Computed values

| Compound | Symmetry | Theory | Result |
|---|---|---|---|
| LaCoTeO6 | P312 | r2SCAN+U | bulk over shear modulus 2.47; longitudinal sound speed 6.31 km/s; transverse sound speed 3.24 km/s; mean sound speed 3.63 km/s; Debye temperature 460 K; minimum lattice thermal conductivity 1.3 W/(m K) |
| Ti2MnPtC | P4/mmm | DFT-r2SCAN | mean Bader basin volume (Ti) 9.3 Å³; mean Bader basin volume (Mn) 11.1 Å³; mean Bader basin volume (Pt) 26.2 Å³; mean Bader basin volume (C) 11.4 Å³ |